{"formula": "gaseous AsF5", "case": "name: arsenic pentafluoride", "xc": "binary-encounter-Bethe (BEB) theory on G0W0 levels//ωB97X-D3(BJ)", "remark": "not checked against measurements", "electron-impact TICS at 500 eV [Å²]": 5.13, "electron-impact TICS at 1000 eV [Å²]": 3.29}